Computed values

| crystal | symmetry | theory | cell length a [angstrom] | lattice parameter b [angstrom] | c [angstrom] |
|---|---|---|---|---|---|
| ordered Sr0.5Ca0.5Cd2P2 | C2/m, monoclinic | r²SCAN | 16.19 | 4.326 | 7.484 |